According to rev-vdW-DF2, ordered InGeTe0.75S0.25 [Pm] has a ΔE_f of -0.21 eV per atom.
According to MS-B86bl, intermetallic Ba2PtPdSn4 [Amm2] (remark: doubtful: it includes the strain energy of another functional's geometry) has a ΔE_f of -0.78 eV per atom.
At the PBEsol+D3 level, Sn3Pb2Si3 [P3m1] shows a ΔE_f of 0.29 eV per atom.
At the r2SCAN+rVV10 level, SnNS3 [R-3] shows a ΔE_f of 0.20 eV per atom.
At the r²SCAN level, In5BNAs5 [Cm] shows a ΔE_f of -0.11 eV per atom.
At the r²SCAN level, AcMnTeO6 [P-31c] shows a ΔE_f of -2.28 eV per atom.
According to r²SCAN, intermetallic ZrAg6Al [P4/mmm] has a ΔE_f of 0.00 eV per atom.
At the HSE level, Ba2CoPtN [P4/mmm] (remark: not the ground state; doubtful) shows a ΔE_f of -0.37 eV per atom.
According to PET-OMat-S (machine-learned potential), HfTa2CrC3 [R3m] has a ΔE_f of -0.56 eV per atom.
At the GGA-PBEsol level, MgAg2SnSe4 [I-42m] shows a ΔE_f of -0.44 eV per atom.
At the MS0 level, C26H16Se2 [P2_1/c] (remark: doubtful: it includes the strain energy of another functional's geometry) shows a ΔE_f of -0.02 eV per atom.
According to mBEEF, intermetallic Cu3AuAg6 [C2] (remark: doubtful: it includes the strain energy of another functional's geometry) has a ΔE_f of 0.06 eV per atom.
According to GGA-PBEsol, intermetallic Ni2Co3 [I4/mmm] has a ΔE_f of 0.00 eV per atom.
At the GGA-PBEsol level, CsK5As2 [P3m1] shows a ΔE_f of -0.31 eV per atom.
According to GGA-PBEsol, TiMnAg6 [P4/mmm] has a ΔE_f of 0.21 eV per atom.
According to HSE, the sodium mercury tin chloride Na2HgSnCl6 [R3] (remark: doubtful: it includes the strain energy of another functional's geometry) has a ΔE_f of -1.25 eV per atom.
According to AM05, the platinum silver phosphide Pt5AgP [P4/mmm] has a ΔE_f of -0.21 eV per atom.
According to SOGGA, the niobium selenide Nb3Se2 [I4/mmm] (remark: doubtful: it includes the strain energy of another functional's geometry) has a ΔE_f of -0.65 eV per atom.
According to HSE, the molybdenum copper telluride MoCu3Te4 [P-43m] has a ΔE_f of -0.14 eV per atom.
At the r²SCAN level, ordered RbKAgAs0.5P0.5 [P1] (P1-ordered, unlike-pair fraction 50%) shows a ΔE_f of -0.46 eV per atom.
At the GGA-PBEsol level, ordered Hf0.5Ti0.5IrCoGa [P-4m2] shows a ΔE_f of -0.66 eV per atom.
At the PBEsol+D3(BJ) level, Cs3Rb2CuSbP [R3m] (remark: doubtful: it includes the strain energy of another functional's geometry) shows a ΔE_f of -0.32 eV per atom.
At the optPBE-vdW level, the platinum germanide Pt5Ge [Cmmm] (remark: doubtful: it includes the strain energy of another functional's geometry) shows a ΔE_f of -0.07 eV per atom.
According to GGA-PBEsol, CrNi6Pb [P4/mmm] has a ΔE_f of 0.07 eV per atom.
At the DFT-LDA level, Rb2VI5Br [I4mm] (remark: doubtful: it includes the strain energy of another functional's geometry) shows a ΔE_f of -1.41 eV per atom.
At the GGA-PBEsol level, LaCuNb2O7Br [P4/mmm] shows a ΔE_f of -2.52 eV per atom.
According to PET-MAD-S 1.6 (machine-learned potential), intermetallic Nb3Mo13 [Amm2] has a ΔE_f of -0.05 eV per atom.
According to vdW-DF2, BaSrRu2O6 [P3m1] (remark: doubtful: it includes the strain energy of another functional's geometry) has a ΔE_f of -2.11 eV per atom.
According to r2SCAN+rVV10, intermetallic Co5Al6 [Immm] has a ΔE_f of -0.47 eV per atom.
At the TM level, intermetallic V5WFe4 [P4/mmm] (remark: doubtful: it includes the strain energy of another functional's geometry) shows a ΔE_f of -0.09 eV per atom.
At the r²SCAN level, Cu2CdSiSe2Te2 [Fmm2] shows a ΔE_f of -0.34 eV per atom.
At the rev-vdW-DF2 level, Y2S2Se [R-3m] shows a ΔE_f of -2.09 eV per atom.